## Co4FeTa (P4/mmm)
r2SCAN results
remark: the magnetic order is undecided
largest atomic moment: 3.03 μB
magnetisation: 1.57 T
size of the spin polarisation at Fermi level: 30 %
lead of parallel spins over the best other order: 1.7 meV per magnetic atom

## Pb6Te8Zr (Fm-3m)
r²SCAN+rVV10 results
formation energy: -0.57 eV per atom

## pyrochlore lutetium dititanate
HSE06 results
formation energy: -3.45 eV per atom

## BiAs (bismuth arsenide) (R3m)
r²SCAN+rVV10 results
calculated band gap: 0.00 eV